First-principles data

According to a mean-field microkinetic model on r2SCAN+rVV10//rev-vdW-DF2 (worse than guessing on published processes), ruthenium thermal ALD on the Ru(0001) surface by alternating RuH2(PF3)4 and CH3OH pulses (doses: 10 Pa for 2 s then 100 Pa for 10 s, with 5 s purges) (remark: this model missed its lab check; unlimited, CVD-like growth from an endless supply of gas, with solid C favoured; the precursor alone deposits more if its residues can form a compound) has a net number of Ru atoms deposited per unit area per cycle at 300 °C of 0.23 atoms/nm². At the r2SCAN+rVV10 level, structurally rearranged fluorine-bearing amorphous Al2O3 that has adsorbed 1.8 HF molecules per square nanometer (surface area of 1.11 nm² per cell) (remark: a rebuilt layer, which a real surface needn't reach; from a provisional projection; one patch of a glass that a learned potential made) shows an initial mean ICOHP of intact O–Al backbonds, surface O later bonded to 2 added H of -6.12 eV and an avg. ICOHP (O–Al back bonds, intact), after modification, surface O bound to 2 added H of -4.67 eV. According to PBEsol + Landauer transport, the asymmetric 104° (2 -3 5)/(-1 0 -1) GB in MnP-type NiSi with interstitial O (ML-potential energy ranking 2 of 156 (1 = lowest energy), solute loading 0.79 atoms per nm²) (remark: the same calculation in r2SCAN missed its lab check on pure metals' clean boundaries; may depend on the cell's size; may not be converged) has an increase in resistance-area product over the clean boundary of 0.21 fΩ m², an AR of 2.06 fΩ m², an average reflection probability R for electrons incident from the (2 -3 5) grain of 53.8 %, an average reflection probability R for electrons incident from the (-1 0 -1) grain of 57.3 % and a conductance per area from the Landauer formula of 0.2699 ×10¹⁵ S/m². According to RPBE//rev-vdW-DF2, *CF2O → *CFO + *F over Ir(211) has a forward barrier Ea,fwd, referenced to the adsorbed reactant of 0.38 eV and a transition-state level on the energy profile, with the gas-phase reactant as zero of -0.05 eV. At the ωB97M-V//ωB97X-D3(BJ) level, the gas-phase dissociative electron attachment e⁻ + GeHEt2 → GeEt2⁻ + H (remark: not checked against measurements) shows a thermochemical onset at 0 K of 1.69 eV. At the r2SCAN on r2SCAN+rVV10 geometries level, a Cl atom (in Cl3Ge; bonded to Ge, and to Si of the surface) of reacted GeCl4 (split into Cl3Ge (on Co and Si) and Cl (on Co and Si)) on CoSi2(111) without adsorbates, its outer trilayer consisting of one Co plane between two Si planes (areal coverage of 0.91 per square nanometer) (remark: other products may be lower) shows a ground-state Bader charge of Cl of -0.68 e, a Bader atomic charge q(Cl) in the core-hole final state, hole charge counted of -0.07 e and an adsorbate Bader electron gain in the core-hole state (overstates charge transfer) of 0.55. According to HSE06+D3(BJ)//r2SCAN+rVV10, 2-atom Co cluster on H-covered Si(100)-(2×1), each dimer atom bearing one H (lowest-energy configuration found, surface reaction allowed) (remark: the same calculation in r2SCAN+rVV10 missed its lab check; an atom lies within the surface; it reacts with the surface, and a lower structure may well be missing) has a cluster binding energy per atom vs. separated adatoms on the surface (positive = bound) of 0.24 eV and a cohesive energy per atom of the adsorbed cluster, including its bonding to the surface, vs. free atoms (positive = bound) of 2.32 eV. At the RPBE on rescaled rev-vdW-DF2 geometries level, C in place of one Co atom 3.0 Å below the Co/Si-terminated CoSi(100) surface (C relaxes off the site) (remark: the same calculation in rev-vdW-DF2 missed its lab check on pure metals; the clean slab may be magnetic; metastable, as the impurity lies lower away from the site) shows a substitution energy E_sub with μ_C = E(CH4) − 2 E(H2) in the gas phase and μ_Co from FM bulk Co of 4.90 eV. At the HSE06 level, H_i in a-In-Ga-O (In:Ga = 1:2) (7-site average, hydroxyl O surrounded by 2 In and 1 Ga) (remark: a learned potential made the glass; not checked against measurements) shows a lowest single-hop barrier, charge +1, proton hopping to another O of 0.77 eV. At the r2SCAN with semicore states level, an O atom (bonded to 1 In, 1 Ga and 2 Zn at 1.84 to 2.38 Å) in a-InGaZnO (In:Ga:Zn = 2:1:3) (pristine, quenched model 2) (remark: such values missed their lab check; a learned potential made the glass) shows a ¹⁷O quadrupole coupling C_Q (eQV_zz/h) of 2.13 MHz. According to PBEsol ΔSCF on r2SCAN+rVV10 geometries, a surface N atom (bonded to 2 H and Al, and to Hf of the adsorbate; donating an H bond to N; 0.1 Å above the adsorbate-free surface's top heavy atom) beside the adsorbed product of the step N-H* + Hf(NMe2)4 → N-Hf(NMe2)3* + HNMe2 on AlN(10-10) surface with every topmost Al capped by one NH2 and every topmost N by one H (areal coverage of 1.08 per square nanometer) (remark: its lab check passed, but had no case like this; the product may have lower forms) has an EB(N 1s) (adsorbate-free surface E_vac = 0, calibrated to one experimental line) of 402.19 eV and a ΔEB(N 1s) relative to the substrate line of 1.25 eV. According to LAK ΔSCF on r2SCAN geometries, an O atom (of a hydroxyl; neighbours In at 2.15 Å (which has 6 O), In at 2.19 Å (5 O), Zn at 2.42 Å (5 O); H at 0.985 Å; 0.98 Å from the defect) at interstitial H (charge +1; as a hydroxyl; nearest metals In at 2.4 Å, In at 2.6 Å, Ga at 2.6 Å, Ga at 2.6 Å and Zn at 2.7 Å) in a-InGaZnO (In:Ga:Zn = 3:2:1) (remark: a learned potential made the glass; without the cell's charged background, about 0.2 eV higher per unit of positive charge) has a ΔEB(O 1s) with respect to the pristine-film O average of 1.26 eV.